DFT results

Task: estimate the r2SCAN+rVV10 result for CoSc2Se4 [Fd-3m].
Answer: density 4.75 g/cc and energy of cohesion 4.92 eV per atom

Q: What does r2SCAN+rVV10 give for Lu3O4 [P-1]?
A: The total magnetic moment per atom is 0.0 μ_B/atom.

Q: What does r2SCAN+rVV10 give for Ca5CAs2 [P-1]?
A: The maximum on-site magnetic moment is 0.10 μB and the spontaneous magnetization is 0.00 T.

Task: estimate the PBEsol+DMFT at 600 K with a fixed double counting result for NiPd3Si4 [P21/m].
Answer: DMFT magnetic-ion character of the band-edge states (lesser of the two edge values, 0 if there is no gap or a broad band defines it) 0.00 %

Q: What does QSGW with the vertex give for Sb2B3N3Te2Br2 [P321]?
A: The bandgap Eg (QSGW + vertex) is 1.52 eV and the minimum direct band gap from QSGW with vertex corrections is 1.52 eV.

Q: What does r2SCAN+rVV10 give for HgGe2Bi2 [Pm]?
A: The density is 8.71 g/cc, the decomposition energy (negative if stable) is 41 meV/atom, the energy of cohesion is 2.75 eV per atom and the DOS(EF) is 0.12 per eV per atom.

Q: What does r2SCAN+D4 give for Sb4Si2Te3 [P-3m1]?
A: The compression modulus is 28 GPa.

Q: What does r2SCAN+rVV10 give for Ta5VBi2 [I4/mcm]?
A: The total magnetic moment per atom is 0.0 μ_B/atom.